Compound  System  Method  Remark  Quadrupole coupling C_Q of ¹⁷O [MHz]
amorphous 1:1:2 indium-gallium-zinc oxide  O atom (bonded to 3 Zn; 3.35 Å from the defect) at interstitial H (charge -1; as H on metal; nearest metals Zn at 1.7 Å, Zn at 1.8 Å, Zn at 2.8 Å, Zn at 3.0 Å and In at 3.0 Å)  HSE06 on r2SCAN geometries  such values missed their lab check; a learned potential made the glass; usually not the lowest form at this charge  4.25
a-InZnO (In:Zn = 1:5)  O atom (bonded to 1 In and 3 Zn; 3.01 Å from the defect) at an O vacancy holding two H (charge +2; as one H on metal and a hydroxyl; the missing O was bonded to 4 Zn; nearest metals Zn at 1.9 Å, Zn at 2.0 Å, Zn at 2.2 Å, Zn at 2.4 Å and Zn at 2.7 Å)  HSE06 on r2SCAN geometries  such values missed their lab check; a learned potential made the glass  1.12
amorphous 2:1:3 indium-gallium-zinc oxide  O atom (bonded to 2 In and 2 Zn; 3.05 Å from the defect) at an O vacancy holding two H (charge 0; as two H on metals; the missing O was bonded to 1 Ga and 3 Zn; nearest metals Zn at 1.9 Å, Zn at 2.0 Å, Zn at 2.5 Å, Ga at 3.2 Å and Zn at 3.3 Å)  HSE06 on r2SCAN geometries  such values missed their lab check; a learned potential made the glass  2.93
amorphous Ga2O3  O atom (bonded to 3 Ga at 1.86 to 1.98 Å), defect-free, quenched sample 6  LAK on r2SCAN geometries  such values missed their lab check; a learned potential made the glass  5.39